Calculated properties

Cl-modified Si(100) (10.2 Cl nm⁻² added to the bare p(2×2) buckled-dimer reconstruction), one impact of a neutral 50 eV Ar atom, impinging along the normal 0.1 Å from the top atom (Cl), path 0.10 Å from Cl raised 1.0 Å above the top and 1.68 Å from Si at the top, 0 K substrate, depth positive below the host's top atom, negative above | r²SCAN molecular dynamics (remark: one trajectory, not a mean) | projectile–nearest-atom separation at 0.8 fs: 3.67 Å | projectile–nearest-atom separation at 5 fs: 3.02 Å | projectile–nearest-atom separation at 9.2 fs: 2.38 Å | projectile–nearest-atom separation at 13.6 fs: 1.76 Å | projectile–nearest-atom separation at 18.9 fs: 1.38 Å | projectile–nearest-atom separation at 20.3 fs: 1.42 Å